SiO2(001) [P4_12_12]/Ba2HfS4(001) interface | r²SCAN+rVV10 | work of separation: 1.96 J/m² | shortest distance across: 2.12 Å | interface dipole: 3.32 eV
Pd(111)–YOF(0001) interface | r²SCAN+rVV10 (remark: this method failed a lab check: a work of adhesion's change between two substrates) | work of separation: 0.60 J/m² | work of adhesion (at most twice the metal's surface energy): 0.60 J/m² | contact angle: 133 degrees
Y2C3(110)/FeCo(110) interface | r²SCAN+rVV10 | work of separation: 2.66 J/m² | shortest distance across: 2.05 Å | contact potential: -1.92 eV
TiGe2(010)/CoSi2(111) interface | r²SCAN+rVV10 | work of separation: 2.08 J/m² | shortest distance across: 2.28 Å | contact potential: -0.53 eV
IrGe4(10-11)/body-centered cubic W(100) interface | r²SCAN+rVV10 | work of separation: 4.15 J/m² | shortest distance across: 2.59 Å | contact potential: 0.35 eV
Cu(001)–YF3(001) interface | r²SCAN+rVV10 (remark: this method failed a lab check: a work of adhesion's change between two substrates) | work of separation: 0.66 J/m² | work of adhesion (at most twice the metal's surface energy): 0.66 J/m² | contact angle: 132 degrees
TiAl(101) on ZrO2(001) (baddeleyite structure) | r²SCAN+rVV10 (remark: this method failed a lab check: a work of adhesion's change between two substrates) | work of separation: 2.05 J/m² | work of adhesion (at most twice the metal's surface energy): 2.05 J/m² | contact angle: 90 degrees
P63/mmc Nb4AlC3(0001) on R-3m Bi2Te3(0001) | r²SCAN+rVV10 (remark: this method failed a lab check: work of separation) | work of separation: 2.14 J/m²
InSb(110)/NdGaO3(001) interface | r²SCAN+rVV10 | work of separation: 0.69 J/m² | shortest distance across: 2.16 Å | interface dipole: 0.11 eV
Fm-3m Pd(100) on Fm-3m CaF2(111) | r²SCAN+rVV10 (remark: this method failed a lab check: work of separation) | work of separation: 0.58 J/m²
TaBO4(100)/InGaP2(100) [zincblende (110)] interface | r²SCAN+rVV10 | work of separation: 1.41 J/m² | shortest distance across: 2.12 Å | interface dipole: 0.23 eV
P4/mcc TaTe4(100) on I4/mcm CuAl2(101) | r²SCAN+rVV10 | work of separation: 0.92 J/m² | shortest distance across: 2.57 Å | contact potential: 0.20 eV